DFT results

r2SCAN+rVV10 gives ZrO2 with the monoclinic P21/c structure and dual cation substitution by La (6.25%) and Ta (6.25%) (fully relaxed, single Zr28La2Ta2O64 SQS) an average effective coordination number of La of 6.7, an average bond length of La of 2.358 Å, an average effective coordination number of Zr of 6.7, an average bond length of Zr of 2.145 Å, an average effective coordination number of Ta of 6.5 and an average bond length of Ta of 2.046 Å. HSE06 on r2SCAN geometries predicts that an In atom (neighbours O at 2.07, 2.13, 2.14, 2.16 and 2.31 Å; nearest metal Zn at 3.04 Å; 4.37 Å from the defect) at an O vacancy (charge +1; the missing O was bonded to 3 Zn; nearest metals Zn at 1.7 Å, Zn at 1.8 Å, Zn at 2.1 Å, Zn at 2.9 Å and Zn at 3.2 Å) in amorphous In-Zn-O with In:Zn = 1:2 (remark: not checked against measurements; a learned potential made the glass; it may ionize in a larger cell; this method's Ga and In couplings were 30 to 70% too small in two measured radicals; the isotropic part lacks core polarization; this form is never the stable one in HSE06) has a Fermi contact term for ¹¹⁵In of 76.9 MHz, a principal ¹¹⁵In hyperfine coupling constant of least magnitude of 75.8 MHz, a second-strongest principal hyperfine coupling to the indium-115 nucleus of 76.2 MHz and a largest-magnitude principal value of the ¹¹⁵In hyperfine tensor of 78.7 MHz. r2SCAN meta-GGA gives an O atom (bonded to 3 In and 1 Zn; 3.03 Å from the defect) at an O vacancy (charge +2; the missing O was bonded to 3 In and 1 Ga; nearest metals Ga at 2.1 Å, In at 2.4 Å, In at 2.4 Å, In at 2.6 Å and In at 3.1 Å) in low-density a-InGaZnO4 (ρ = 5.53 g/cm³) (remark: such values missed their lab check; a learned potential made the glass; the sign means little, as η is near 1) a C_Q (e²qQ/h) of ¹⁷O of 1.68 MHz and an electric-field-gradient (EFG) asymmetry η of 0.91. RPBE on r2SCAN geometries predicts that Pt substituting for Ta in amorphous TaN (averaged over the different sites) (remark: not checked against measurements; a learned potential made the glass; some hops don't start from their lowest state; some hops end in hardly any well; sites were chosen for an easy hop of the host's atom) has a vacancy exchange barrier with a neighboring Ta vacancy of 0.71 eV.